ωB97X-D3(BJ) gives gaseous As(NEt2)2(OH)⁺ (doublet, cation of: bis(diethylamino)(hydroxy)arsine) a net atomic charge of arsenic in the Hirshfeld scheme of 0.47 e, a least positive Hirshfeld charge on one diethylamido ligand of 0.11 e, a most positive Hirshfeld charge on one diethylamido ligand of 0.49 e, a Hirshfeld charge on the OH ligand of -0.06 e, a net Hirshfeld spin population at the As site of 0.02 and a lowest Hirshfeld spin population on one diethylamido ligand of 0.05. ωB97X-D3(BJ) gives gaseous As(NH2)(OtBu)2⁺ (doublet, cation of: aminobis(tert-butoxy)arsine) a net atomic charge of arsenic in the Hirshfeld scheme of 0.63 e, a Hirshfeld partial charge on the amido ligand of 0.13 e, a least positive Hirshfeld charge on one tert-butoxo ligand of 0.11 e, a most positive Hirshfeld charge on one tert-butoxo ligand of 0.13 e, a net Hirshfeld spin population at the As site of 0.42 and an amido ligand spin population (Hirshfeld) of 0.23.